substitutional C on the Si site near the SiO2/4H-SiC(1-100) interface, 1.3 Å from interface 2 inside the 4H-SiC, coordinated by 3 C and 1 O | TASK (remark: one site in one model; one charge is only metastable; includes a wider rearrangement of the stack; its rebonding leaves an atom further out short of a bond; the same calculation in HSE06 missed its lab check) | thermodynamic transition level ε(+2/+1) relative to the 4H-SiC valence band maximum: -2.11 eV